tetragonal ZrCu$_{4}$S$_{4}$ (space group No. 121); HSE06; volume: 18.9 Å³/atom
Cs2GeI4 (space group I4/mmm); HSE06+D3; calculated band gap: 1.23 eV
orthorhombic Ga$_{5}$Au$_{3}$Ca$_{2}$ (space group No. 72); r2SCAN; bulk modulus: 81 GPa
tetragonal Sc$_{4}$LiO$_{5}$ (space group No. 87); r2SCAN; shear modulus: 116 GPa; Young's modulus: 285 GPa
triclinic CoAgPO$_{4}$ (space group No. 2); r²SCAN+U; density: 5.30 g/cm³; energy above competing phases: -7 meV/atom
Zr3Si2 (space group P4/mbm); r2SCAN; adsorption energy of H by r2SCAN: -1.29 eV
triclinic Al$_{15}$GaAg$_{16}$Se$_{8}$S$_{24}$(1-10) (space group No. 1); r2SCAN; surface energy: 0.56 J/m2
orthorhombic SnRhCuS$_{4}$(121) (space group No. 74); r2SCAN; surface energy: 0.66 J/m2